First-principles data

[PBEsol] Al self-diffusion along the coincidence interface of Al(111) with N-terminated TiN(111), domain-matched at 13:12 surface unit cells, 16.1° twist, TiN carrying strains of -1.7% and -1.7% (remark: the same calculation in r2SCAN missed its lab check; an idealized interface; the clean interface may be only metastable): Em(V_Al) along [-101] = 0.30 eV, Em(V_Al) along [1-21] = 0.30 eV, Al SIA migration energy along [-101] = 0.10 eV, Al SIA migration energy along [1-21] = 0.10 eV